Computed values

Formula & Space group & Case & Theory & Remark & Solute-vacancy binding energy (positive if they attract) [eV] \\
\hline
WC & P-6m2, hexagonal & vacancy-mediated migration of Os, substitutional on the C site, paired with V_C & DFT (r2SCAN) & not checked against measurements; the host rearranges differently round the pair and the lone vacancy & 1.46 \\
OsAl & Pm-3m, cubic & vacancy-mediated migration of Ir, substitutional on the Al site, paired with V_Al & DFT (r2SCAN) & not checked against measurements; in the lowest pair an atom of Os has filled the Al vacancy and left its own site empty & 1.10 \\
ScAl & Pm-3m & In migration by the vacancy mechanism, on Al's site, paired with a vacancy of Al & PBEsol on r2SCAN geometries & not checked against measurements & 0.05 \\
RuAl & Pm-3m, cubic & vacancy-mediated migration of Be, substitutional on the Ru site, paired with V_Ru & DFT (r2SCAN) & not checked against measurements & 0.29 \\
NbC & Fm-3m & Pt migration by the vacancy mechanism, on Nb's site, paired with a vacancy of Nb & DFT (r2SCAN) & not checked against measurements & 0.39 \\
RuSi & Pm-3m, cubic & vacancy-mediated migration of Sn, substitutional on the Si site, paired with V_Si & RPBE on r2SCAN geometries & not checked against measurements & 0.35 \\
Ni3Si & Pm-3m & Hf migration by the vacancy mechanism, starting from Hf on Ni's site and a vacancy of Ni, whose lowest pair has Hf moved to Si's site & DFT (r2SCAN) & not checked against measurements; the host rearranges differently round the pair and the lone vacancy & 0.61 \\
Ru$_2$Al$_3$ & I4/mmm, tetragonal & vacancy-mediated migration of La, substitutional on the Al site, paired with V_Al & PBEsol on r2SCAN geometries & not checked against measurements & 1.48 \\